DFT results

## non-crystalline Hf0.5Zr0.5O2 layer over a non-crystalline SiO2 underlayer, Zr atom (bonded to 6 O at 2.03 to 2.63 Å; 4.4 Å from the defect's centre; 6.0 Å into the amorphous Hf0.5Zr0.5O2 from the interface) at interstitial H (charge +1; 4.6 Å into the amorphous Hf0.5Zr0.5O2 from the interface) in a stack
PBEsol ΔSCF on HSE06 geometries results
remark: atoms' shifts narrowly missed their lab check; one small model of the interface
ΔE_B(Zr 3d) relative to the same atom in the defect-free system: 0.17 eV
initial-state Zr 3d binding energy shift relative to the same atom in the defect-free structure: 0.20 eV
final-state contribution to the Zr 3d core-level shift relative to the same atom without the defect: -0.03 eV

## non-crystalline ZrO2 layer over a non-crystalline Al2O3 underlayer, Zr atom (bonded to 5 O at 2.09 to 2.22 Å and 1 Al at 3.03 Å; 2.0 Å from the defect's centre; 0.9 Å into the amorphous ZrO2 from the interface) at an O vacancy (charge -1; spin moment 1 μB; 0.1 Å into the amorphous Al2O3 from the interface) in a stack
HSE06 ΔSCF results
remark: atoms' shifts narrowly missed their lab check; one small model of the interface; the mean of any spin-split line
ΔE_B(Zr 3d) relative to the same atom in the defect-free system: -1.99 eV

## baddeleyite-type HfO2, Cu interstitial next to Zr replacing Hf, charge +3, atom: Zr with 7 O at 2.04 to 2.32 Å, part of the defect
r2SCAN ΔSCF results
remark: such values missed their lab check, which had only other elements
Zr 3d binding energy minus that of zirconium substituting for hafnium in charge state 0: 0.74 eV
initial-state Zr 3d binding-energy shift with respect to the Zr_Hf defect with charge 0: 0.74 eV
final-state contribution to the Zr 3d core-level shift relative to Zr on the Hf site in charge state 0: 0.00 eV

## monoclinic ZrO2 (space group #14), Cl replacing O next to Ca replacing Zr, charge -1, on the O site with 3 Zr at 2.05 to 2.16 Å, atom: Zr with 6 O at 2.07 to 2.21 Å and 1 Cl at 2.46 Å, 2.5 Å from the defect
HSE06 ΔSCF on r2SCAN geometries results
remark: such values missed their lab check, which had only other elements
Zr 3d core-level shift (CLS) referenced to the ideal bulk crystal: -0.23 eV